H-covered Si(001)-(2×1) with rebonded SB step edges, apart from the reacting sites, reaction Ga(CH3)3(g) → Ga(CH3)2* + CH3* (dissociative adsorption) at the two atoms of the upper terrace's last dimer (bare Si and bare Si), surface cell area 4.73 nm² by r2SCAN+rVV10 (remark: a bare dimer is flat rather than buckled in some state) => ΔE_ZPE of adsorption, prior to reaction 0.02 eV, zero-point energy correction to the reaction energy from the separated reactants to the product 0.07 eV
bare monoclinic HfO2(-111), reaction Hf(NMe2)4 → Hf(NMe2)3* + NMe2* (dissociative adsorption), surface cell area 1.31 nm² by r2SCAN+rVV10 => ΔE_ZPE of adsorption, prior to reaction -0.01 eV
α-cristobalite SiO2(101) with 4.9 single silanols per nm², reaction O-H* + B2H6 → O-B2H5* + H2 (first ligand exchange), 1.63 nm² cell by r2SCAN+rVV10 => ΔE_ZPE of adsorption, prior to reaction 0.04 eV